DFT results

| crystal | space group | case | theory | remark | result |
|---|---|---|---|---|---|
| Mg1 Se8 Zn7 | F-43m | Re incorporated on the Zn sublattice, chemically ordered alloy, 4b site, 4 Se neighbors, mean bond length 2.47 Å | DFT-r2SCAN | the spin is unsure | unpaired electrons (charge +3) 2; unpaired electrons (charge +2) 1; unpaired electrons (charge +1) 0.0; unpaired electrons (charge 0) 5; local moment on the Re atom (charge +3, in its PAW sphere) 1.38 μB; local moment on the Re atom (charge +2, in its PAW sphere) 0.75 μB |
| Cd1 Mg3 Te4 | P-43m | Ni incorporated on the Cd sublattice, ordered phase of the alloy | r2SCAN+rVV10 | - | unpaired electrons (charge +1) 3; unpaired electrons (charge 0) 2; unpaired electrons (charge -1) 1; local moment on the Ni atom (charge +1, in its PAW sphere) 1.39 μB; local moment on the Ni atom (charge 0, in its PAW sphere) 1.40 μB; local moment on the Ni atom (charge -1, in its PAW sphere) 0.90 μB |
| C1 N4 Si2 | Aea2 | Pd incorporated on the Si sublattice | DFT-r2SCAN | the spin is unsure | unpaired electrons (charge +1) 1; unpaired electrons (charge 0) 0.0; unpaired electrons (charge -1) 1; unpaired electrons (charge -2) 2; unpaired electrons (charge -3) 1; unpaired electrons (charge -4) 0.0 |
| hafnon (HfSiO4) | - | Ru incorporated on the Si sublattice | DFT-r2SCAN | the spin is unsure | unpaired electrons (charge +3) 1; unpaired electrons (charge +2) 2; unpaired electrons (charge -1) 1; unpaired electrons (charge -3) 1; unpaired electrons (charge -4) 0.0; local moment on the Ru atom (charge +3, in its PAW sphere) 0.55 μB |
| 2H-MoSe2 | P63/mmc | Co at an interstitial site | r2SCAN+rVV10 | a lower state may be missing | unpaired electrons (charge +1) 2; unpaired electrons (charge 0) 1; unpaired electrons (charge -1) 0.0; local moment on the Co atom (charge +1, in its PAW sphere) 1.66 μB; local moment on the Co atom (charge 0, in its PAW sphere) 0.93 μB |
| YAG (Y3Al5O12) | - | Ir incorporated on the Al sublattice, at the 16a Wyckoff position with 6 O nearest neighbours, average distance 1.92 Å | DFT-r2SCAN | the spin is unsure | unpaired electrons (charge +3) 3; unpaired electrons (charge +2) 2; unpaired electrons (charge +1) 1; unpaired electrons (charge 0) 0.0; unpaired electrons (charge -2) 0.0; unpaired electrons (charge -4) 0.0 |